DFT results

Task: estimate the HSE06 on r²SCAN geometries result for an O atom (bonded to 1 In and 2 Zn; 3.51 Å from the defect) at interstitial H (charge -1; as H on metal; nearest metals Zn at 1.7 Å, Zn at 1.7 Å, Zn at 2.4 Å, Zn at 2.5 Å and Zn at 3.0 Å) in a-InGaZnO4 obtained at a quenching rate of 270 K ps⁻¹ (remark: such values missed their lab check; a learned potential made the glass; usually not the lowest form at this charge).
Answer: NQCC C_Q for ¹⁷O 5.06 MHz